DFT results

At the r2SCAN with spin–orbit coupling level, YScBrCl2 (C2/m) shows a hole-band spin splitting of 0.00 meV, a coefficient α of the SOC-induced valence-band spin splitting of 0.00 eV Å, a SOC-induced conduction-band spin splitting of 0.00 meV and a conduction band spin splitting parameter α_c of 0.00 eV Å.
According to r2SCAN with spin–orbit coupling, KBiCdBr6 (P-31c) has a hole-band spin splitting of 0.00 meV, a coefficient α of the SOC-induced valence-band spin splitting of 0.00 eV Å, a SOC-induced conduction-band spin splitting of 0.00 meV and a conduction band spin splitting parameter α_c of 0.00 eV Å.
At the r2SCAN with spin–orbit coupling level, C20H14I2N4O2 (P-1) shows a hole-band spin splitting of 0.00 meV, a coefficient α of the SOC-induced valence-band spin splitting of 0.00 eV Å, a SOC-induced conduction-band spin splitting of 0.00 meV and a conduction band spin splitting parameter α_c of 0.00 eV Å.
According to r2SCAN with spin–orbit coupling, PbN2S2 (P212121) has a hole-band spin splitting of 22 meV, a SOC-induced conduction-band spin splitting of 11 meV and a conduction band spin splitting parameter α_c of 0.16 eV Å.
At the r2SCAN with spin–orbit coupling level, Cs2MgGeTe4 (I-42m) shows a hole-band spin splitting of 0.00 meV, a SOC-induced conduction-band spin splitting of 0.00 meV and a conduction band spin splitting parameter α_c of 0.07 eV Å.
According to r2SCAN with spin–orbit coupling, Cs2HgPtCl6 (I4/mmm) has a hole-band spin splitting of 0.00 meV, a coefficient α of the SOC-induced valence-band spin splitting of 0.00 eV Å, a SOC-induced conduction-band spin splitting of 0.00 meV and a conduction band spin splitting parameter α_c of 0.00 eV Å.
According to r2SCAN with spin–orbit coupling, TlPb8O4Br9 (P4/n) has a hole-band spin splitting of 0.00 meV, a coefficient α of the SOC-induced valence-band spin splitting of 0.00 eV Å, a SOC-induced conduction-band spin splitting of 0.00 meV and a conduction band spin splitting parameter α_c of 0.00 eV Å.
According to r2SCAN with spin–orbit coupling, double perovskite K2LiInF6 has a hole-band spin splitting of 0.00 meV, a coefficient α of the SOC-induced valence-band spin splitting of 0.00 eV Å, a SOC-induced conduction-band spin splitting of 0.00 meV and a conduction band spin splitting parameter α_c of 0.00 eV Å.
According to r2SCAN with spin–orbit coupling, SrCa2WN4 (Pbca) has a hole-band spin splitting of 0.00 meV, a coefficient α of the SOC-induced valence-band spin splitting of 0.00 eV Å, a SOC-induced conduction-band spin splitting of 0.00 meV and a conduction band spin splitting parameter α_c of 0.00 eV Å.
According to r2SCAN with spin–orbit coupling, C10H8Br4N2Pt (Pc) has a hole-band spin splitting of 15 meV, a coefficient α of the SOC-induced valence-band spin splitting of 0.19 eV Å, a SOC-induced conduction-band spin splitting of 11 meV and a conduction band spin splitting parameter α_c of 0.13 eV Å.
At the r2SCAN with spin–orbit coupling level, YAlGeO5 (Pbam) shows a hole-band spin splitting of 0.00 meV, a coefficient α of the SOC-induced valence-band spin splitting of 0.00 eV Å, a SOC-induced conduction-band spin splitting of 0.00 meV and a conduction band spin splitting parameter α_c of 0.00 eV Å.
At the r2SCAN with spin–orbit coupling level, Ba3TiS5 (I4/mcm) shows a hole-band spin splitting of 0.00 meV, a coefficient α of the SOC-induced valence-band spin splitting of 0.00 eV Å, a SOC-induced conduction-band spin splitting of 0.00 meV and a conduction band spin splitting parameter α_c of 0.00 eV Å.
According to r2SCAN with spin–orbit coupling, Fr2TlInBr6 (Fm-3m) has a hole-band spin splitting of 0.00 meV, a coefficient α of the SOC-induced valence-band spin splitting of 0.00 eV Å, a SOC-induced conduction-band spin splitting of 0.00 meV and a conduction band spin splitting parameter α_c of 0.00 eV Å.
According to r2SCAN with spin–orbit coupling, Ag2Mg2TeO6 (C2/m) has a hole-band spin splitting of 0.00 meV, a coefficient α of the SOC-induced valence-band spin splitting of 0.00 eV Å, a SOC-induced conduction-band spin splitting of 0.00 meV and a conduction band spin splitting parameter α_c of 0.00 eV Å.
At the r2SCAN with spin–orbit coupling level, LiB6O9F (Pna2_1) shows a hole-band spin splitting of 0.00 meV and a SOC-induced conduction-band spin splitting of 0.00 meV.
At the r2SCAN with spin–orbit coupling level, Cd4Be3Si3O12S (P-43n) shows a hole-band spin splitting of 0.00 meV and a SOC-induced conduction-band spin splitting of 0.00 meV.